Calculated properties

With PBEsol, we obtain for tantalum atoms randomly occupying titanium lattice sites in TiSi₂ (Fddd) (2.9 defects per 100 lattice sites, i.e. 9% of the Ti sublattice) a DOS at EF of 0.35 states/(eV atom).

Calculations on an unsupported nanowire of diameter 1.14 nm with its axis along [110], made of PtAl₂ (Fm-3m) (modeled as a periodic Al₁₆Pt₉ cell of 25 atoms) with r2SCAN yield a DOS at EF of 0.638 states/(eV atom).